Within r²SCAN+U, LiMg2CoMn2O8 (#96) (element: Li) is found to have a mean binding energy Eb of the Li atoms of 4.78 eV, an average potential vs. Li metal for complete Li removal of 4.78 V, a (V_filled − V_empty)/V_empty for Li insertion of -0.3 %, an energy above competing phases after complete Li removal of 95 meV atom⁻¹ and a max. strain at 100% Li removal of 0.3 %.
Li5Fe4SiO4(PO4)3 (#1) (element: Li) was studied in r²SCAN+U, where its mean binding energy Eb of the Li atoms equals 3.46 eV, its average potential vs. Li metal for complete Li removal equals 3.46 V, its (V_filled − V_empty)/V_empty for Li insertion equals -14.5 %, its energy above competing phases after complete Li removal equals 107 meV atom⁻¹ and its cathode specific energy vs. Li metal equals 730 Wh/kg.
Li2FeP4O12 (#53) (element: Li) was studied in hybrid DFT (HSE06), where its mean binding energy Eb of the Li atoms equals 5.08 eV, its average potential vs. Li metal for complete Li removal equals 5.08 V, its (V_filled − V_empty)/V_empty for Li insertion equals 13.1 %, its energy above competing phases after complete Li removal equals 131 meV atom⁻¹ and its calculated band gap after complete Li removal equals 0.73 eV.
Within hybrid DFT (HSE06), Li2NiP4O12 (Pnma) (element: Li) is found to have a mean binding energy Eb of the Li atoms of 5.94 eV, an average potential vs. Li metal for complete Li removal of 5.94 V, a (V_filled − V_empty)/V_empty for Li insertion of 2.6 %, an energy above competing phases after complete Li removal of 167 meV atom⁻¹ and a calculated band gap after complete Li removal of 2.10 eV.
Li2V(PO4)F2 (#62) (element: Li) was studied in hybrid DFT (HSE06), where its mean binding energy Eb of the Li atoms equals 4.44 eV, its average potential vs. Li metal for complete Li removal equals 4.44 V, its (V_filled − V_empty)/V_empty for Li insertion equals -8.3 %, its energy above competing phases after complete Li removal equals 121 meV atom⁻¹, its calculated band gap after complete Li removal equals 3.10 eV and its cathode specific energy vs. Li metal equals 1204 Wh/kg.
Within r²SCAN+U, LiCoMn3O8 (P213) (element: Li) is found to have a mean binding energy Eb of the Li atoms of 5.26 eV, an average potential vs. Li metal for complete Li removal of 5.26 V, a (V_filled − V_empty)/V_empty for Li insertion of 1.0 %, an energy above competing phases after complete Li removal of 116 meV atom⁻¹ and a max. strain at 100% Li removal of 0.3 %.
Li2Ni5MnO8 (#131) (element: Li) was studied in r²SCAN+U, where its mean binding energy Eb of the Li atoms equals 3.99 eV, its average potential vs. Li metal for complete Li removal equals 3.99 V, its (V_filled − V_empty)/V_empty for Li insertion equals 2.7 %, its energy above competing phases after complete Li removal equals 78 meV atom⁻¹ and its max. strain at 100% Li removal equals 1.4 %.
Li2CoP4O12 (#2) (element: Li) was studied in hybrid DFT (HSE06), where its mean binding energy Eb of the Li atoms equals 5.42 eV, its average potential vs. Li metal for complete Li removal equals 5.42 V, its (V_filled − V_empty)/V_empty for Li insertion equals 9.7 %, its energy above competing phases after complete Li removal equals 84 meV atom⁻¹ and its calculated band gap after complete Li removal equals 3.11 eV.